hybrid DFT (HSE06) predicts that an interstitial Li atom complexed with Si-site Ga (Li_i–Ga_Si) in quartz (silica) (P3221) (charge +1, spin 1/2, about C1 symmetry, nucleus: Si with 4 O at 1.59 to 1.70 Å, 1.7 Å from the atom with the most spin) (remark: HSE06, which gave the structure, may spread the hole too far) has a Voronoi atomic spin population ρ of -0.015 electrons, an integrated s spin density inside the atomic PAW sphere of -0.004 electrons, an atomic p spin population ρp (PAW sphere) of -0.010 electrons and a Nd↑ − Nd↓ in the atom's PAW sphere of -0.005 electrons.
PBEsol on HSE06 geometries predicts that C on O's site next to Si on Hf's site in HfO2 (Pca21) (charge -1, spin 1/2, on the O site with 4 Hf at a mean 2.18 Å, about C1 symmetry, nucleus: Hf with 6 O at 2.05 to 2.29 Å and 1 C at 2.42 Å, 2.42 Å from the atom with the most spin) (remark: this charge is never the stable one; the electron may be partly the host's own) has a Voronoi atomic spin population ρ of 0.011 electrons.
DD-PBE0 on HSE06 geometries predicts that Pt on Ga's site in zinc-blende GaAs (F-43m) (charge 0, spin 3/2, about Td symmetry, nucleus: Ga with 4 As at 2.45 to 2.46 Å, 8.01 Å from the atom with the most spin, mean of 12 alike) (remark: the ground state is unsure) has a Voronoi atomic spin population ρ of 0.007 electrons.
r2SCAN on HSE06 geometries predicts that an interstitial N atom complexed with Si-site Ti (N_i–Ti_Si) in 4H-silicon carbide (P63mc) (4H polytype, charge +2, spin 1/2, on the quasi-cubic site of Si, about Cs symmetry, nucleus: Si with 4 C at 1.84 to 1.90 Å, 2.69 Å from the atom with the most spin, mean of 2 alike) has a Voronoi atomic spin population ρ of 0.060 electrons.
PBEsol on HSE06 geometries predicts that a S-vacancy complex (V_Ge–S_Ge) in germanium (at the measured lattice, charge -1, spin 1/2, about Cs symmetry, nucleus: Ge with 4 Ge at 2.45 to 2.46 Å, 4.33 Å from the atom with the most spin, mean of 2 alike) (remark: probably depends on the cell's size; sensitive to the k-mesh) has a Voronoi atomic spin population ρ of 0.015 electrons.
DD-PBE0 on HSE06 geometries predicts that Cl on O's site next to Si on Zr's site in monoclinic ZrO2 (P21/c) (charge 0, spin 1/2, on the O site with 3 Zr at a mean 2.09 Å, about C1 symmetry, nucleus: Zr with 7 O at 2.05 to 2.31 Å, 3.3 Å from the atom with the most spin) (remark: this charge is never the stable one) has a Voronoi atomic spin population ρ of 0.043 electrons.
r2SCAN on HSE06 geometries gives Cd on Ga's site next to Zn on Ga's site in zinc-blende GaP (F-43m) (charge -1, spin 1/2, about Cs symmetry, nucleus: P with 2 Ga at 2.31 Å, 1 Zn at 2.36 Å and 1 Cd at 2.55 Å, with the most spin) a Voronoi atomic spin population ρ of 0.259 electrons.
r2SCAN on HSE06 geometries gives antisite Si on the N sublattice complexed with Si-site Hf (Si_N–Hf_Si) in β-silicon nitride (charge 0, spin 1/2, on the N site with 3 Si at a mean 1.74 Å, about C1 symmetry, nucleus: Hf with 4 N at 2.02 to 2.83 Å, part of the defect, 2.68 Å from the atom with the most spin) a Voronoi atomic spin population ρ of 0.198 electrons.
hybrid DFT (HSE06) predicts that Si-site Cr (Cr_Si) in disilicon dinitride oxide (Cmc21) (charge -2, spin 2, about C1 symmetry, nucleus: Si with 1 O at 1.65 Å and 3 N at 1.65 to 1.76 Å, 3.22 Å from the atom with the most spin) has a Voronoi atomic spin population ρ of 0.010 electrons, an integrated s spin density inside the atomic PAW sphere of 0.003 electrons, an atomic p spin population ρp (PAW sphere) of 0.004 electrons and a Nd↑ − Nd↓ in the atom's PAW sphere of 0.002 electrons.
PBEsol on HSE06 geometries gives Y on La's site next to a vacancy of O in hexagonal La2O3 (P-3m1) (charge -1, spin 1/2, on the O site with 6 La at a mean 2.73 Å, about C1 symmetry, nucleus: La with 7 O at 2.31 to 2.77 Å, 3.96 Å from the atom with the most spin) (remark: this charge is never the stable one; the defect's images may have set the spin's place) a Voronoi atomic spin population ρ of 0.009 electrons.
DD-PBE0 on HSE06 geometries gives Si on Y's site next to a vacancy of Y in cubic Y2O3 (Ia-3) (charge -1, spin 1/2, on the Y site with 6 O at a mean 2.28 Å and the Y site with 6 O at a mean 2.28 Å, about C1 symmetry, nucleus: Y with 6 O at 2.24 to 2.33 Å, 4.96 Å from the atom with the most spin) (remark: this charge is never the stable one) a Voronoi atomic spin population ρ of 0.001 electrons.
DD-PBE0 on HSE06 geometries gives an interstitial vanadium atom in zinc-blende Si0.5Ge0.5 (an ordered alloy, charge 0, spin 1/2, about C3v symmetry, nucleus: Si with 4 Ge at 2.40 Å, 9.93 Å from the atom with the most spin, mean of 3 alike) (remark: the ground state is unsure) a Voronoi atomic spin population ρ of 0.000 electrons.
DD-PBE0 on HSE06 geometries predicts that N-site P complexed with Ga-site Be (P_N–Be_Ga) in gallium nitride (charge 0, spin 1/2, about Cs symmetry, nucleus: Ga with 3 N at 1.92 to 1.94 Å and 1 P at 2.24 Å, 2.24 Å from the atom with the most spin, mean of 2 alike) has a Voronoi atomic spin population ρ of 0.013 electrons.
r2SCAN on HSE06 geometries predicts that F on O's site next to Zn on In's site in bixbyite In2O3 (Ia-3) (charge +1, spin 1/2, on the In site with 6 O at a mean 2.19 Å, about C1 symmetry, nucleus: F with 3 In at 2.18 to 2.35 Å, part of the defect, 3.65 Å from the atom with the most spin) has a Voronoi atomic spin population ρ of -0.002 electrons.
hybrid DFT (HSE06) gives Mg-site Fe (Fe_Mg) in magnesium oxide (charge +1, spin 5/2, about Oh symmetry, nucleus: Fe with 6 O at 2.05 Å, part of the defect and with the most spin) a Voronoi atomic spin population ρ of 4.268 electrons, an integrated s spin density inside the atomic PAW sphere of 0.011 electrons, an atomic p spin population ρp (PAW sphere) of 0.015 electrons and a Nd↑ − Nd↓ in the atom's PAW sphere of 4.206 electrons.
DD-PBE0 on HSE06 geometries gives an interstitial Li atom complexed with substitutional Pt (Li_i–Pt_Si) in silicon (charge -1, spin 1, about Cs symmetry, nucleus: Si with 4 Si at 2.36 Å, 5.96 Å from the atom with the most spin, mean of 4 alike) (remark: the ground state is unsure; sensitive to the k-mesh) a Voronoi atomic spin population ρ of 0.030 electrons.